When N on O's site near the interface of monoclinic HfO2(001) on amorphous SiO2 (monoclinic HfO₂, 0.5 Å from interface 2, Hf CN = 2, Si CN = 1) is calculated with TASK (remark: one site in one model; a metastable level in HSE06; involves a charge at which the stack's own anions bond to each other; the same calculation in HSE06 missed its lab check), the transition level above valence band of monoclinic HfO2 (+2/0) is 0.43 eV.